Computed values

At the r²SCAN with spin–orbit coupling level, holes in CuAlGeTe4 (space group I-4) (remark: The undoped crystal's own electrons and holes change the coefficient by 10 μV/K or more up to 10¹⁸ per cm³ at 300 K, up to 10¹⁹ at 600 K and up to 10²⁰ at 900 K, and the second set's often at heavier doping and lower temperature too. Those values hang on the gap, and on giving electrons and holes the same relaxation time. r2SCAN usually makes a gap too narrow. HSE06 gives these bands a gap of 0.56 eV) shows a highest power factor over relaxation time (with a coefficient of at least 100 microvolt per K, 300 K) of 5.2 ×10¹⁰ W/(m K² s) and a highest power factor over relaxation time (with a coefficient of at least 100 microvolt per K, 600 K) of 25 ×10¹⁰ W/(m K² s).

At the r²SCAN with spin–orbit coupling level, conduction-band electrons in melilite-type La₂Be₂GeO₇ shows a highest power factor over relaxation time (300 K) of 3.0 ×10¹⁰ W/(m K² s), a highest power factor over relaxation time (600 K) of 6.7 ×10¹⁰ W/(m K² s) and a highest power factor over relaxation time (900 K) of 8.6 ×10¹⁰ W/(m K² s).

At the r2SCAN level, YNi6Ge4 (space group P-6m2) shows a plasma energy of 3.1 eV, a root mean square Fermi speed of 0.29 ×10⁶ m/s, a states of both spins at Fermi level of 0.61 per eV per atom, an electron phonon coupling lambda of 0.33, a transport electron phonon coupling of 0.33 and a phonon energy below which half of the transport coupling lies of 18 meV.

At the r²SCAN+rVV10 level, rhombohedral CsLuS₂ (space group R3̄m) (at 600 K) shows a median free path (heat carriers) of 13 nm, a median speed (heat carriers) of 2.0 km/s and a median lifetime (heat carriers) of 6.0 ps.

At the r2SCAN level, tetragonal AlCrRhO₆ (space group P4₂nm) (at 300 K) shows a lattice thermal conductivity (a) of 18 W/(m K), a lattice thermal conductivity (b) of 18 W/(m K) and a lattice thermal conductivity (c) of 24 W/(m K).

According to r2SCAN, monoclinic Ag₃SiF₇ (space group Cm) (remark: without LO-TO splitting) has a highest zone-center phonon of 726 cm-1.

At the r²SCAN+U level, monoclinic CoMn(PO₄)₂ (space group P2₁/m) (at 300 K) shows a lattice thermal conductivity of 5.9 W/(m K), an isotopically pure lattice thermal conductivity of 5.9 W/(m K), a lattice thermal conductivity in 100 nm grains of 4.0 W/(m K), a lattice thermal diffusivity of 2.4 mm²/s, an isochoric heat capacity of 2.43 MJ/(m³ K) and a heat capacity weighted anharmonic linewidth percent of frequency of 1.8.

At the HSE06 with spin–orbit coupling level, holes in CsMgH3 (space group R-3m) shows a Seebeck coefficient at 300 K (doping 1e+18 per cm³) of 638 μV/K, a Seebeck coefficient at 300 K (doping 1e+19 per cm³) of 440 μV/K, a Seebeck coefficient at 300 K (doping 1e+20 per cm³) of 247 μV/K and a Seebeck coefficient at 300 K (doping 1e+21 per cm³) of 88 μV/K.

At the r2SCAN level, trigonal CaAl₂C₂ (space group P3̄m1) shows a highest mode slope of 6.1 cm-1/GPa, a highest mode Gruneisen parameter of 1.35, a least Gruneisen parameter of modes from 50 cm-1 of 0.64 and a bulk modulus of 132 GPa.

According to HSE06 with spin–orbit coupling, holes in GeSeS (space group P21/c) has a highest power factor over relaxation time (300 K) of 25 ×10¹⁰ W/(m K² s), a highest power factor over relaxation time (600 K) of 40 ×10¹⁰ W/(m K² s) and a highest power factor over relaxation time (900 K) of 45 ×10¹⁰ W/(m K² s).

At the r2SCAN level, monoclinic CuAuS₄ (space group P2/c) (at 600 K) shows a lattice thermal conductivity within one 100 nm grain (a) of 2.4 W/(m K), a lattice thermal conductivity within one 100 nm grain (b) of 1.2 W/(m K) and a lattice thermal conductivity within one 100 nm grain (c) of 2.5 W/(m K).

According to r2SCAN, orthorhombic SrPbGeO₄ (space group P2₁2₁2₁) (at 600 K) has a lattice thermal conductivity (a) of 0.94 W/(m K), a lattice thermal conductivity (b) of 0.91 W/(m K) and a lattice thermal conductivity (c) of 1.0 W/(m K).